With DFT-HSE06, we obtain for LiPr2(CN2)2F3 [C2/c] (remark: 4f levels left out) a calculated smallest direct band-gap energy Eg,dir of 5.12 eV and a calculated band gap including spin-orbit coupling of 4.95 eV.